First-principles data

| crystal | space group | expt. | functional | mass density [g/cm³] | signed distance to the hull of all other phases (positive above) [meV atom⁻¹] | cohesive energy per atom [eV per atom] |
|---|---|---|---|---|---|---|
| In3PS3 | P3m1 | In3PS3 (cubic): density = 4.99 g/cm³ | r2SCAN+rVV10 | 4.59 | 45 | 3.57 |